α-cristobalite SiO2(101) slab terminated by 4.9 single Si–OH groups per nm² of surface, etch step (*O)2SiF2 + HCOOH(g) → (*O)SiF2(OCHO) + *OH (HCOOH breaking the Si-O back bond; once the site has reacted with 1 HF), cell area 1.63 nm² | HSE06-D3(BJ)//r²SCAN+rVV10 with a CCSD(T) cluster correction (remark: r2SCAN+rVV10 missed its lab check on barriers; a higher saddle may lie on the way) | activation energy from the adsorbed state 0.88 eV | relative TS energy (separated reactants = 0) 0.24 eV | backward barrier 0.10 eV | overall Ea (max. rise from any state to a later state) 1.01 eV
Si(111) with every top Si atom bearing a single H, etch step (*Si)GeBr3 + Br(g) → *Si• + GeBr4(g) (Br• breaking the last Ge-Si back bond, from the Ge side), 1.15 nm² supercell | rev-vdW-DF2//r²SCAN+rVV10 (remark: r2SCAN+rVV10 missed its lab check on barriers; a barrierless path may exist; semilocal DFT tends to lower or remove radicals' barriers; the saddle covers only a later part of the step) | activation energy from the adsorbed state 0.16 eV | overall energy barrier, desorption included (largest energy rise from any state to any later state) 0.39 eV
Si0.5Ge0.5(100)-(2×1), with one Cl on each dimer atom, etch step (*Si)GeCl3 → *SiCl + GeCl2(g) (GeCl2 leaving; once the site has reacted with 2 Cl2), at a site where one Ge atom starts bonded to Cl at 2.17, Cl at 2.17, Cl at 2.17, Si at 2.52 Å, 1.22 nm² cell | HSE06-D3(BJ)//r²SCAN+rVV10 (remark: r2SCAN+rVV10 missed its lab check on barriers; includes the strain of a crowded layer; one random arrangement of the alloy) | activation barrier from an intermediate 0.21 eV | reverse reaction barrier with the products still adsorbed 0.91 eV | overall energy barrier, desorption included (largest energy rise from any state to any later state) 0.50 eV
amorphous Si3N4 with 4.3 NH2 and 4.3 NH per nm², reaction [C2H3O2]* + Mo(NtBu)2(NMe2)2 → NMe2* + [C2H3O2]Mo(NtBu)2(NMe2) (Mo(NtBu)2(NMe2)2 = bis(tert-butylimido)bis(dimethylamido)molybdenum) at a full inhibitor layer of acetic acid (bound by AcOH + NH2* → C2H3O2* + NH3; 4.3 per nm²), 1.16 nm² cell | HSE06-D3(BJ)//r²SCAN+rVV10 (remark: not checked against measurements; an unconfirmed saddle; crowded by its periodic images; its edge-sharing tetrahedra may be unusually reactive; one patch of a glass that a learned potential made; other bonds change too; the slab has a lower form) | activation barrier from the adsorbed state 2.57 eV